Computed values

Crystal, Space group, System, Method, Result
GeZrO₄, Cmmm, -, SCAN, calculated band gap 1.91 eV
VTiSi₂, Cmmm, -1.5% axial strain in the [001] direction, DFT (r2SCAN), calculated band gap 0.00 eV
Ta₃Co₈Al, C2/m, -, SCAN, density of states within about 0.4 eV of the Fermi level 0.554 states/eV per atom
MgCd2ZnS4, I-4, -, DFT-PBE, bulk modulus 58 GPa